rev-vdW-DF2 run on COOH* on PF3-precovered Rh(111), 3.0 PF3 nm⁻², simulation cell of 1.01 nm² in the surface plane finished: net charge of the adsorbed species by Bader analysis = -0.23 e, ΔΦ (after minus before adsorption) = 0.02 eV, highest harmonic vibrational frequency of the adsorbate = 3550 cm⁻¹